When the tetragonal polymorph of HfO2 (P42/nmc) with 3.12% of its cation sites taken by Y and 3.12% by V (stress-free, one quasi-random Hf30YVO64 cell) is calculated with r²SCAN+rVV10 (remark: not checked against measurements; the tetragonal cell is distorted, and is tetragonal only on average; the cell is held, and may deform if free), the mean optical permittivity is 4.77.
We ran DFT-LDA on the P21/c monoclinic phase of HfO2 with Sc dopants on 6.25% of cation sites and Mo co-dopants on 3.12% (stress-free, one quasi-random Hf29Sc2MoO64 cell) (remark: not checked against measurements) and found that its mean optical permittivity is 5.16.
When polar orthorhombic (Pca21) Hf0.5Zr0.5O2 with Ca on 6.25% of the cation sites and Ta on 12.5% of the cation sites (stress-free, one quasi-random Hf13Zr13Ta4Ca2O64 cell) is calculated with DFT (r2SCAN) (remark: not checked against measurements), the mean optical permittivity is 4.89.
When t-ZrO2:Tb (P42/nmc) with 12.5% Tb on the cation sublattice and 3.12% charge-compensating V_O on the O sublattice (stress-free, one quasi-random Zr28Tb4O62 cell) is calculated with hybrid DFT (HSE06) (remark: not checked against measurements; the tetragonal cell is distorted, and is tetragonal only on average), the mean optical permittivity is 4.61.
When layered La-doped Pca2₁ HfO2, La on 6.25% of cation sites filling adjacent cation planes ⊥ b in turn, with compensating vacancies on 1.56% of O sites (stress-free, Hf30La2O63 cell) is calculated with DFT (PBEsol) (remark: not checked against measurements), the mean optical permittivity is 5.11.
When polar orthorhombic (Pca21) Hf0.5Zr0.5O2 with Mg on 3.12% of the cation sites and Ta on 6.25% of the cation sites (stress-free, one quasi-random Zr15Hf14Ta2MgO64 cell) is calculated with DFT (r2SCAN) (remark: not checked against measurements), the mean optical permittivity is 4.89.
When Si-doped tetragonal Hf0.75Zr0.25O2 (P42/nmc) with 3.12% of the cation sites substituted (stress-free, one quasi-random Hf23Zr8SiO64 cell) is calculated with r²SCAN+rVV10 (remark: not checked against measurements; the tetragonal cell is distorted, and is tetragonal only on average; the atoms moved further after the cell was relaxed, which leaves some stress), the mean optical permittivity is 4.77.
We ran r²SCAN+rVV10 on the P21/c monoclinic phase of Hf0.5Zr0.5O2 with Sr dopants on 6.25% of cation sites and Ta co-dopants on 12.5% (stress-free, one quasi-random Hf13Zr13Ta4Sr2O64 cell) (remark: not checked against measurements) and found that its mean optical permittivity is 4.78.
When polar Pca2₁ Hf0.5Zr0.5O2 with cation-site Ga and anion-site F fractions of 3.12% and 1.56% respectively (stress-free, one quasi-random Zr16Hf15GaO63F cell) is calculated with DFT-LDA (remark: not checked against measurements), the mean optical permittivity is 5.28.
We ran DFT (r2SCAN) on tetragonal (P42/nmc) HfO2 with Mg on 6.25% of the cation sites and Nb on 12.5% of the cation sites (stress-free, one quasi-random Hf26Nb4Mg2O64 cell) (remark: not checked against measurements; the tetragonal cell is distorted, and is tetragonal only on average; the cell is held, and may deform if free) and found that its mean optical permittivity is 4.84.